Simulation summary

formula & space group & theory & 300 K electron mobility averaged over x, y and z [cm² V⁻¹ s⁻¹] & μ_e along the stress axis at 300 K [cm² V⁻¹ s⁻¹] & μ_n (⊥ stress, avg., 300 K) [cm² V⁻¹ s⁻¹] & p-type carrier mobility at 300 K (orientational average) [cm² V⁻¹ s⁻¹] & hole mobility along the stress direction at 300 K [cm² V⁻¹ s⁻¹] & 300 K mobility of holes averaged over directions perpendicular to the stress [cm² V⁻¹ s⁻¹] \\
\hline
NbRhGe & #216 & PBEsol on HSE06 bands + spin-orbit coupling & 930.6 & 930.6 & 930.6 & 260.3 & 260.3 & 260.3 \\